First-principles data

(2×2)-O/Ru(0001) (0.25 ML, hcp hollow), surface Ru atom (bonded to 9 Ru, and to Cl of the adsorbate; 1.2 Å below the adsorbate-free surface's top heavy atom; one of 3 alike) beside intact adsorbed Si2Cl6, 0.99 nm⁻² coverage by PBEsol ΔSCF on r2SCAN+rVV10 geometries (remark: its lab check passed, but had no case like this; at best metastable, as a reacted form is lower) => Fermi-referenced Ru 3d5/2 XPS binding energy calibrated to a single measured peak 279.74 eV, Ru 3d5/2 relative binding energy (substrate line set to zero) -0.25 eV
bare RuAl(110) surface, surface Ru atom (bonded to H, 6 Al and 4 Ru, and to C of the adsorbate; 0.1 Å above the adsorbate-free surface's top heavy atom; one of 2 alike) beside intact adsorbed NiCp2, 1.00 nm⁻² coverage by r2SCAN ΔSCF on r2SCAN+rVV10 geometries (remark: its lab check passed, but had no case like this; partly dissociated, with a bond stretched by over 18%; its calibration, in a metal, may not carry over) => Fermi-referenced Ru 3d5/2 XPS binding energy calibrated to a single measured peak 278.77 eV